{"compound": "Ti(OiPr)4 adsorbed on a free sheet of graphene", "system": "coverage 0.68 per nm², intact", "method": "r2SCAN+rVV10", "shortest nonbonded distance from adsorbate Ti to surface C [Å]": 3.74, "largest change in Ti-O bond length on adsorption [Å]": -0.024}